* OH-covered a-SiO2 with 4.1 OH sites per nm², reaction O-H* + SiH2Me2 → O-SiHMe2* + H2 (first ligand exchange), simulation cell of area 1.45 nm²: rev-vdW-DF2//r2SCAN+rVV10 (remark: not checked against measurements; one patch of a glass that a learned potential made) E_ads before reaction (negative = bound) -0.62 eV, final-state energy with the by-product desorbed, referenced to the isolated reactants -1.27 eV, net energy change from isolated reactants to isolated products at the most favorable site examined -1.32 eV, reaction energy from isolated reactants to adsorbed products (before desorption) -1.32 eV, energy change on desorption of the product molecule (adsorbed → gas) 0.05 eV
* SiMe3(NHSiMe3) adsorbed on bare amorphous InGaZnO4, associative (non-dissociative) adsorption at 0.86 nm⁻²: r2SCAN+rVV10 (remark: one small patch, and a learned potential made the glass; a bond of the surface opens) E_def(surface) 1.00 eV, adsorbate distortion energy 0.51 eV, interaction energy of the deformed adsorbate and surface -3.75 eV, ΔEc,nl on adsorption (nonlocal dispersion term) -0.79 eV
* amorphous In-Ga-Zn oxide (In:Ga:Zn = 4:2:3), In atom (bonded to 6 O at 2.08 to 2.37 Å), defect-free, quenched sample 3: DFT (r2SCAN) (remark: such values missed their lab check, which had only other elements; a learned potential made the glass) ¹¹⁵In nuclear quadrupole coupling constant (C_Q) -178 MHz, quadrupolar asymmetry 0.34
* amorphous Ta2O5 with 4.7 OH per 100 Å² of surface, reaction O-H* + Ru(EtCp)2 → O-Ru(EtCp)* + EtCpH (Ru(EtCp)2 = bis(ethylcyclopentadienyl)ruthenium) at a full inhibitor layer of (dimethylamino)trimethylsilane (bound by SiMe3(NMe2) + H* → SiC3H9* + C2H7N; 3.9 per nm²), supercell area of 1.27 nm²: ωB97M-V//r2SCAN+rVV10 (remark: not checked against measurements; crowded by its periodic images; from a constrained structure, not a true saddle; one patch of a glass that a learned potential made; the slab has a lower form) energy barrier with respect to the adsorbed state 6.91 eV
* V_O near the a-SiO2/a-InGaZnO4 interface, model 2, 4.2 Å deep in amorphous InGaZnO4 measured from interface 1, site bonded to 3 Ga atoms, Fermi level at its own VBM, O2 molecules as reservoir: hybrid DFT (HSE06) (remark: one site in one model; not checked against measurements) E_form(q = +1) 2.29 eV, E_form(q = 0) 4.47 eV
* carbon interstitial in the subsurface region of Rh(100), 1.7 C nm⁻², minimum-energy site for 2.15 Å ≤ depth ≤ 4.3 Å: BEEF-vdW on rescaled rev-vdW-DF2 geometries (remark: the same calculation in rev-vdW-DF2 missed its lab check on pure metals) absorption energy E_abs (C from gaseous CH4 minus 2 H2, negative values exothermic) 2.07 eV, energy difference ΔE with respect to C at the surface adsorption site 1.24 eV
* wurtzite GaN co-doped with Sr (25% of cation sites) and Ge (25% of cation sites), zero stress, one Ga24Sr12Ge12N48 special quasirandom structure (SQS): hybrid DFT (HSE06) (remark: not checked against measurements) kt^2 2.4 %
* (110)-oriented silicon with hydrogen surface termination outside the reaction site, band of the Si-Cl stretch of Cl bonded to Si (one mode per cell) at the reacting site before the step SiH2Cl* → SiH* + HCl(g) (at two bonded surface atoms (Ge-SiH2Cl and Ge-H)), simulation cell of 1.3 nm²: r2SCAN+rVV10 (remark: not checked against measurements; this method's intensities are noisy on Si and Ge, and weak ones by twofold or more) out-of-plane IR intensity per cell 31 km/mol
* gaseous ReBr4, name: rhenium tetrabromide: ωB97M-V//ωB97X-D3(BJ) (remark: not checked against measurements) IE_v 8.50 eV, AIE 8.02 eV, vertical EA 2.93 eV, EA (adiabatic) 3.67 eV, E(neutral) − E(anion) at the anion's equilibrium geometry 4.53 eV
* intermediate complex in the ligand exchange Ti(CH3)Cl3 + AlH3 → TiH(CH3)Cl2 + AlH2Cl in the gas phase, spin multiplicity 1, containing both the breaking and the forming bonds: PW6B95-D3(BJ)//ωB97X-D3(BJ) (remark: not checked against measurements) H_rel (298 K, separated reactants as zero) -86.8 kJ mol⁻¹
* an antiparallel bilayer of PtS2 sliding from AbC AcB to AbC BaC stacking, under a vertical pressure of 8 GPa, sites lettered from the bottom, anions in capitals: r2SCAN+rVV10 (remark: not checked against measurements) shear domain wall energy (Frenkel-Kontorova model) 1.690 eV/nm, FK-model line energy of a tensile stacking boundary 2.811 eV/nm, width of a tensile stacking boundary according to the Frenkel-Kontorova model 2.92 nm
* amorphous form of In2O3, O atom (bonded to 4 In; 3.33 Å from the defect) at interstitial H (charge -1; as H on metal; nearest metals In at 1.7 Å, In at 2.0 Å, In at 3.0 Å, In at 3.1 Å and In at 3.1 Å): HSE06 on r2SCAN geometries (remark: such values missed their lab check; a learned potential made the glass; usually not the lowest form at this charge; includes a lasting rearrangement of the glass) ¹⁷O quadrupole coupling constant (C_Q) -3.78 MHz